Computed values

Sr$_2$RhPdN (P4/mmm); r²SCAN; Fermi-level density of states: 0.37 per eV per atom